Calculated properties

[PBEsol] rhombohedral Co3Fe2 (R-3m, rhombohedral), (10-11) slab, film thickness 6.4 Å (remark: not the ground state): avg. NN distance rNN = 2.387 angstrom, distance between the top and bottom atomic planes of the slab = 5.852 angstrom, shortest interatomic distance = 2.347 angstrom
[r2SCAN] tetragonal CoRuSc2 (P4/mmm, tetragonal), (110) slab, film thickness 4.4 Å: avg. NN distance rNN = 2.518 angstrom, distance between the top and bottom atomic planes of the slab = 2.528 angstrom, shortest interatomic distance = 2.471 angstrom
[HSE06] LiAg3Cl4 (I-42m), (100) surface, 14.5 Å film: avg. NN distance rNN = 2.410 angstrom, distance between the top and bottom atomic planes of the slab = 14.86 angstrom, shortest interatomic distance = 2.260 angstrom
[r2SCAN] tetragonal Pd3Pt (I4/mmm, tetragonal), (100) slab, film thickness 3.9 Å: avg. NN distance rNN = 2.668 angstrom, distance between the top and bottom atomic planes of the slab = 2.282 angstrom, shortest interatomic distance = 2.667 angstrom